{"compound": "RuCoNi", "space_group": "I4mm", "method": "DFT (PBEsol)", "density [g/cm³]": 10.66, "mean distance to the nearest neighbour [Å]": 2.478, "lattice constant a [Å]": 2.552, "mean distance from the Ru site to its 12 nearest neighbours [Å]": 2.536}
{"compound": "CdI2-type IrTe2", "method": "PBE+D3(BJ)", "density [g/cm³]": 10.45, "mean distance to the nearest neighbour [Å]": 2.657, "lattice constant a [Å]": 3.938, "lattice constant c [Å]": 5.292, "shortest distance from Ir to another atom [Å]": 2.657, "measured": "density = 10.3 g/cm³ (X-ray density), a = 3.93 Å (CdI2 type)"}
{"compound": "Zn3Cu5O8", "space_group": "P4mm", "method": "PBE+D3(BJ)", "density [g/cm³]": 5.448, "mean distance to the nearest neighbour [Å]": 1.963, "lattice constant a [Å]": 3.874, "lattice constant c [Å]": 13.04, "mean distance from the Cu site to its 4 nearest neighbours [Å]": 1.954}
{"compound": "thiospinel Co3S4", "system": "ε_[001] = +0.8%, uniaxial", "method": "DFT (PBE)", "density [g/cm³]": 5.044, "mean distance to the nearest neighbour [Å]": 2.166, "shortest distance from Co to its first shell of neighbours [Å]": 2.130, "longest distance from Co to its first shell of neighbours [Å]": 2.263, "mean transverse strain [%]": -0.261, "measured": "unstrained Co3S4 (linnaeite, Fd-3m): density = 4.8 g/cm³"}